Simulation summary

Crystal  Symmetry  System  Theory  Remark  net magnetic moment of the simulation cell (spin only) [μ_B]  Maximum local spin moment [μ_B]
Cu<sub>2</sub>CoTi<sub>3</sub>S<sub>8</sub>  R-3m, No. 166  Br-on-S substitution (Br<sub>S</sub>) (next to 1 Cu and 3 Ti), substituted fraction x = 1/16  hybrid DFT (HSE06)  -  2.974  2.033
KFeTi<sub>2</sub>O<sub>6</sub>  C2/c, No. 15  S-on-O substitution (S<sub>O</sub>) (site 3 of 3), substituted fraction x = 1/24  LDA+U  not the ground state  20  4.086
MgIn<sub>2</sub>GeO<sub>6</sub>  R3, No. 146  P-on-O substitution (P<sub>O</sub>) (site 2 of 2), substituted fraction x = 1/24  DFT (r2SCAN)  -  1  0.389
Sr<sub>2</sub>SnO<sub>4</sub>  P4<sub>2</sub>/ncm, No. 138  Ce-on-Sr substitution (Ce<sub>Sr</sub>), substituted fraction x = 1/8  DFT (r2SCAN)  doubtful: the moment doesn't fit the electron count, so bands are partly filled on this k-mesh  1.249  0.984
Cs<sub>2</sub>SrMgBi<sub>2</sub>  P-4m2, No. 115  Li-on-Mg substitution (Li<sub>Mg</sub>), substituted fraction x = 1/4  r2SCAN+D4  -  1  0.119
PdSi<sub>3</sub>P<sub>4</sub>  I-42m, No. 121  neutral P-site vacancy (V<sub>P</sub>), 32-atom supercell  hybrid DFT (HSE06)  doubtful  0.000  0.000
LiSr<sub>3</sub>TaO<sub>6</sub>  R-3c, No. 167  neutral Ta-site vacancy (V<sub>Ta</sub>), 44-atom supercell  TASK  -  5  0.562
CsBi2Br7  P-1  Sn substituting for Bi (site 2 of 2), 1 in 8  DFT (PBEsol)  -  1  0.228
α-GeSe  -  Re-on-Ge substitution (Re<sub>Ge</sub>), substituted fraction x = 1/16  DFT (LDA)  -  1  0.617
InNiRbCl₆  P312, trigonal  neutral interstitial Cl (Clᵢ), supercell of 27 atoms  DFT (r2SCAN)  doubtful  5  1.583
corundum (Al<sub>2</sub>O<sub>3</sub>)  -  Au-on-Al substitution (Au<sub>Al</sub>), substituted fraction x = 1/16  DFT (r2SCAN)  -  1.999  0.909
alpha-NiMoO<sub>4</sub>  -  Mg-on-Mo substitution (Mg<sub>Mo</sub>) (site 1 of 2), substituted fraction x = 1/4  r2SCAN+rVV10  -  6  1.630
half-Heusler TiPtGe  F-43m, No. 216  Na-on-Pt substitution (Na<sub>Pt</sub>), substituted fraction x = 1/8  DFT (LDA)  doubtful  0.091  0.012
CdIn<sub>2</sub>SeTe<sub>3</sub>  P1, No. 1  Zr-on-In substitution (Zr<sub>In</sub>) (site 1 of 2), substituted fraction x = 1/10  DFT (r2SCAN)  -  1  0.492
ZnInF5  C2/c  neutral In vacancy, 28-atom cell  BEEF-vdW  -  2.999  0.403
Cu2InAlO4  Imm2  Zn substituting for In, 1 in 4  DFT (PBEsol)  -  1  0.127